DFT results

A Zn atom (bonded to 5 O; 3.51 Å from the defect) at interstitial H (charge -1; as H on metal; nearest metals Ga at 1.6 Å, Zn at 1.8 Å, Zn at 2.9 Å, Ga at 3.1 Å and Zn at 3.5 Å) in amorphous InGaZnO4 was studied in DFT (r2SCAN) (remark: such values missed their lab check; a learned potential made the glass; usually not the lowest form at this charge; includes a lasting rearrangement of the glass), where its zinc-67 quadrupolar coupling C_Q equals -9.3 MHz and its quadrupolar asymmetry parameter ηQ equals 0.79.